GGA-PBEsol predicts that Ir7Cd (space group Immm) has a volume per atom of 14.5 Å³ per atom. r²SCAN gives Al$_3$Ag$_4$ (space group R3m) a volume per atom of 16.6 Å³ per atom. r²SCAN+D3(BJ) predicts that SbTeBr (space group P3m1) has a volume per atom of 33.2 Å³ per atom. r²SCAN gives Co2SnGe (space group P21/c) a volume per atom of 14.6 Å³ per atom. r²SCAN predicts that Sc6ZnCd4Si (space group Amm2) has a volume per atom of 20.5 Å³ per atom. r²SCAN predicts that Sc2Rh3Sn2 (space group Cm) has a volume per atom of 18.2 Å³ per atom. r²SCAN predicts that Rh2AgCu3 (space group P4/mmm) has a volume per atom of 13.3 Å³ per atom. HSE predicts that AlNi$_6$Ti (space group P4/mmm) has a volume per atom of 11.1 Å³ per atom. GGA-PBEsol gives AlWNbTi (space group F$\bar{4}$3m) a volume per atom of 16.1 Å³ per atom. HSE predicts that Sn$_3$TiZr$_4$O$_{16}$ (space group Pmm2) has a volume per atom of 12.2 Å³ per atom. r²SCAN+rVV10 gives Al$_2$Mg$_3$Co$_6$Si (space group Immm) a volume per atom of 11.7 Å³ per atom. r²SCAN gives Ga$_2$SiO$_5$ (space group Cmcm) a volume per atom of 10.0 Å³ per atom.